Computed values

Crystal; Case; Method; Remark; Isotropic hyperfine constant a(²⁹Si) [MHz]; ²⁹Si dipolar hyperfine coupling T (A∥ = a_iso + 2T) [MHz]
diamond cubic elemental silicon; technetium interstitial (Tc_{i}), charge 0, spin 1/2, about D2d symmetry, nucleus: Si with 4 Si at 2.35 to 2.39 Å and 1 Tc at 2.74 Å, 2.74 Å from the atom with the most spin, mean of 4 alike; r2SCAN on HSE06 geometries; "sensitive to the k-mesh; the isotropic part lacks core polarization"; 16.6; -0.71
4H-carborundum; boron-on-carbon substitution neighboring the hydrogen interstitial (B_{C}–H_{i}), 4H polytype, charge -1, spin 1/2, on the quasi-cubic site of C, about Cs symmetry, nucleus: Si with 1 H at 1.68 Å, 3 C at 1.87 to 1.90 Å and 1 B at 1.98 Å, 1.68 Å from the atom with the most spin; r2SCAN on HSE06 geometries; "this charge is never the stable one; the isotropic part lacks core polarization"; -44.9; -4.89
β-trisilicon tetranitride; silicon vacancy (V_{Si}), charge -3, spin 1/2, about Cs symmetry, nucleus: Si with 4 N at 1.65 to 1.78 Å, part of the defect, 1.65 Å from the atom with the most spin; DD-PBE0 on HSE06 geometries; the isotropic part lacks core polarization; 30.1; -2.02